r²SCAN run on NaGa(PO4)F in C2/c finished: atomic volume = 10.8 A^3/atom
r²SCAN+rVV10 run on NiCoTaTe2 in Pnma finished: ρ_calc = 9.34 g/cm^3, E_hull (compound itself excluded from the hull) = 39 meV atom⁻¹, E_coh = 4.96 eV/atom, electronic density of states at the Fermi level N(E_F) = 0.42 per eV per atom
r²SCAN+rVV10 run on ZrCl3 (zirconium trichloride) in C2/m finished: ρ_calc = 3.23 g/cm^3, E_hull (compound itself excluded from the hull) = 4 meV atom⁻¹, E_coh = 4.59 eV/atom; vs lab value: ZrCl3 (hexagonal): density 3 g/cm³
r²SCAN+rVV10 run on Cu2BeGeSe4 in I-4 finished: K_0 = 75 GPa
HSE run on LaYI2Cl4 in R32 finished: theoretical minimum vertical gap between the valence and conduction bands = 4.58 eV, ρ_calc = 2.81 g/cm^3, E_hull (compound itself excluded from the hull) = 35 meV atom⁻¹
r²SCAN run on rock-salt LaP in Fm-3m, (100) surface finished: ionization potential (IP) = 3.83 eV
r²SCAN run on ScFeRh2 in Fm-3m, (1 1 1) surface plane finished: electron work function = 3.12 eV
r²SCAN run on Mn3Cu in P4/nmm, (1 0 3) surface plane finished: electron work function = 4.11 eV
r²SCAN run on Ti2Fe4BeAl in P4/mmm, (1 1 2) surface plane finished: surface energy per unit area = 1.92 J/m²
r²SCAN run on NaTi2TaN4 in P63/mmc finished: G-modulus = 129 GPa, modulus of elasticity = 319 GPa
r²SCAN run on TaSn2 in Fddd, (0 1 0) surface plane finished: surface energy per unit area = 1.22 J/m²
r²SCAN run on Zr19C16As4 in C2/m finished: atomic volume = 14.3 A^3/atom
r²SCAN run on Ca3TeO6 (calcium orthotellurate) in Ia-3 (remark: with most of the surface rearranged) finished: Wulff shape elongation = 1, flatness of the equilibrium crystal shape = 1, largest {hkl} Wulff area fraction = 100 %, Wulff-averaged surface energy = 0.73 J/m², E_form (5 nm NP) = -2.433 eV/atom, Wadell sphericity of the Wulff polyhedron = 0.85
HSE run on MgZnO2 in I41/amd finished: theoretical band gap E_g = 3.76 eV; vs lab value: Mg0.5Zn0.5O (alloy): band gap 4.5 eV (film, metastable solid solution)
r²SCAN run on Sc8Co12ZnSi3 in P-3m1 finished: atomic volume = 14.0 A^3/atom
r²SCAN run on BaLaMgNbO6 in R3 finished: atomic volume = 13.2 A^3/atom